gas-phase reaction La(Me-amd)3 + H2O → La(OH)(Me-amd)2 + HMe-amd, Me-amd: N,N'-dimethylacetamidinato by transition-state theory on PBE0-D3(BJ) (remark: not checked against measurements; the saddle lies below the separated products; the reactants first form a complex; the barrier from the reactants' complex may be much higher) -> log10 of the rate per molecule in s⁻¹ under 100 Pa of the co-reactant (400 °C) 6.3